Task: estimate the harmonic transition-state theory on optB88-vdW//rev-vdW-DF2 result for the reaction CHOH* → CH* + OH* on Al/Cu-terminated θ-CuAl2(101) (remark: the same calculation in rev-vdW-DF2 missed its lab check on barriers).
Answer: decadic logarithm of the forward rate coefficient in s⁻¹ at 200 °C 10.6, decadic logarithm of the forward rate coefficient in s⁻¹ at 300 °C 11.2, decadic logarithm of the forward rate coefficient in s⁻¹ at 400 °C 11.5 and log10 of the backward rate constant in site⁻¹ s⁻¹ at 300 °C and unit coverages -2.4

Q: What does rev-vdW-DF2 give for CH3OH* → CH2OH* + H* on Ru(10-15) precovered with 0.6 cymene nm⁻² (1.69 nm² cell, cymene: p-cymene) (remark: not checked against measurements; the search may have missed a lower arrangement of the layer)?
A: The ΔE of reaction with adsorbates at infinite separation is -0.60 eV.